Computed values

Compound	Space group	Case	Method	Remark	E<sub>surf</sub> [J m⁻²]
L21 Ru<sub>2</sub>MnGa	-	(100)-oriented surface	DFT (r2SCAN)	-	2.6
InSI	P2<sub>1</sub>/c, no. 14	(100)-oriented surface	DFT (r2SCAN)	-	0.0
V<sub>2</sub>SnC MAX phase	-	(10-10)-oriented surface	DFT (r2SCAN)	perhaps lowered by a distortion	1.6
YCu2Ge2	I4/mmm	(116) surface	DFT (PBEsol)	-	1.3
Ni<sub>2</sub>InO<sub>4</sub>	Fd-3m, no. 227	(100)-oriented surface	DFT (r2SCAN)	-	1.3
Nb<sub>2</sub>Mn<sub>3</sub>Al	P6<sub>3</sub>/mmc, no. 194	(11-20)-oriented surface	DFT (r2SCAN)	-	2.3
Ti<sub>3</sub>W<sub>13</sub>	R-3m, no. 166	(11-20)-oriented surface	DFT (r2SCAN)	-	3.2
Ga<sub>4</sub>GeS<sub>4</sub>	Pa-3, no. 205	(210)-oriented surface	DFT (r2SCAN)	-	0.7
Ca3Ga4O9	Cmm2	(110) surface	DFT (r2SCAN)	-	1.4
Ta<sub>5</sub>Mn<sub>3</sub>	P4/mmm, no. 123	(001)-oriented surface, without spin polarization	DFT (r2SCAN)	-	3.3
calcium-ferrite-type CaGa<sub>2</sub>O<sub>4</sub>	Pnma, no. 62	(011)-oriented surface	DFT (r2SCAN)	-	1.5
Na2HfSi2O7	P-1	(110) surface	DFT (r2SCAN)	-	1.1
Rh2O3(II)-type In<sub>2</sub>O<sub>3</sub>	-	(111)-oriented surface	DFT (r2SCAN)	-	1.5
Sc<sub>3</sub>CuAl<sub>3</sub>Si<sub>2</sub>	P-62m, no. 189	(10-10)-oriented surface	DFT (r2SCAN)	-	1.4
Lu2UO6	P321	(01-11) surface	DFT (r2SCAN)	-	1.1
ScHf2N3	C2/m	(131) surface	DFT (r2SCAN)	-	1.6